{"compound": "Si", "space_group": "Fd-3m", "system": "ordered alloy with Sn on 1 of 32 Si sites, neutral Si31Sn cell of symmetry I-43m, in tension along [111], other stresses relaxed", "method": "DFT (r2SCAN)", "strain energy at 15% tensile strain [meV atom⁻¹]": 218.4, "strain energy at 17.5% tensile strain [meV atom⁻¹]": 281.1, "strain energy at 20% tensile strain [meV atom⁻¹]": 344.2, "strain energy at 22.5% tensile strain [meV atom⁻¹]": 396.8}
{"compound": "aluminum nitride (AlN)", "space_group": "P6₃mc, #186", "system": "ordered alloy formed by replacing 1 out of every 8 Al atoms with In, wurtzite, charge-neutral Al₇InN₈ supercell, space group P3m1, uniaxial tension along [0001], other stress components relaxed", "method": "DFT (r2SCAN)", "strain energy at 14% tensile strain [meV atom⁻¹]": 202.2, "strain energy at 15% tensile strain [meV atom⁻¹]": 227.7}